Simulation summary

When Nᵢ-Ti_{Hf} in monoclinic HfO₂ (N↑ − N↓ equivalent to 0 μB at q = +1 and 1 μB at q = 0, higher-lying local minimum at q = +1) is calculated with HISS (remark: a lower electronic state was found; one charge is never the lowest (negative U); such values missed their lab check), the vertical optical emission energy, conduction band to defect, charge +1 before capture is 3.04 eV and the vertical photoionization energy for electron emission from charge state 0 is 5.86 eV.
We ran GGA-PBEsol on the band of the O-H stretch of OH bonded to Si (one mode per cell) at the reacting site before the step O-SiMe3* + SiH(NMe2)3 → O-SiH(NMe2)2* + SiMe3(NMe2) (earlier: SiMe3(NMe2) binds at O-H and loses NMe2 as HNMe2) on Q³ α-cristobalite SiO₂(101) surface (4.9 SiOH nm⁻²) (simulation cell of 1.6 nm²) and found that its ⟨d⟩ of the stretching bonds is 0.975 angstrom.